compound; case; theory; remark; shortest Sn–Cl bond length [Å]; distance from Sn to its farthest bonded Cl neighbor [Å]; distance from adsorbate Sn to the bonded surface Ir atom [Å]; perpendicular height above the outermost heavy atom of the adsorbate-free substrate [Å]
0.25 ML O(fcc)/Ir(111)-(2×2); Sn atom (bonded to 4 Cl, and to Ir of the surface) of intact adsorbed SnCl4, adsorption density 0.98 nm⁻²; r²SCAN+rVV10; at best metastable, as a reacted form is lower; 2.32; 2.71; 2.60; 1.4